Calculated properties

| Crystal | Symmetry | System | Method | Result |
|---|---|---|---|---|
| YSc2InC | P4/mmm | - | HSE06 | calculated E_g 0.00 eV |
| Ga6P3AsSb2 | P3m1 | - | r²SCAN | lattice constant a 4.043 Å; c lattice constant 19.85 Å |
| TlPb11Sn4S8Se8 | P-1 | - | r²SCAN | lattice constant a 9.530 Å; cell length b 9.546 Å; c lattice constant 11.31 Å |
| Hf4RhAu | P4/mmm | neutral Hf_Rh center, 24-atom cell, from the pure elements | PET-OMat-S (machine-learned potential) | defect formation enthalpy ΔH_f 3.43 eV |
| Li2MgCoF6 | R3 | - | r²SCAN | net spin moment 0.30 μ_B/atom |
| (0 0 1) VNbO4 surface | P2/c | 10.0 Å film | v2-sregTM | valence band maximum below the vacuum level 4.87 eV |
| (1 1 0) Ca3Ga4Si2 surface | C2/m | 7.8 Å film | GGA-PBEsol | γ_surf 1.12 J m-2 |
| MgCd3Ta2Pd18 | I4mm | - | GGA-PBEsol | volume per atom 15.2 A^3/atom |